First-principles data

With r2SCAN+rVV10, we obtain for amorphous 25Ta2O5–38.7BaO–21.2TiO2–15GeO2 (mol%) (remark: a learned potential made the glass; this method failed its lab check; its conductivities tend to be low) a vibrational thermal conductivity at 100 K in the Allen–Feldman model of 0.317 W m⁻¹ K⁻¹, a vibrational thermal conductivity at 150 K in the Allen–Feldman model of 0.408 W m⁻¹ K⁻¹, a vibrational thermal conductivity at 200 K in the Allen–Feldman model of 0.474 W m⁻¹ K⁻¹, a vibrational thermal conductivity at 250 K in the Allen–Feldman model of 0.522 W m⁻¹ K⁻¹, a vibrational thermal conductivity at 400 K in the Allen–Feldman model of 0.603 W m⁻¹ K⁻¹ and a vibrational thermal conductivity at 500 K in the Allen–Feldman model of 0.630 W m⁻¹ K⁻¹.